| formula | space group | method | calculated band gap [eV] |
|---|---|---|---|
| KBi2Cl7 | P1, triclinic | r²SCAN+rVV10 | 3.17 |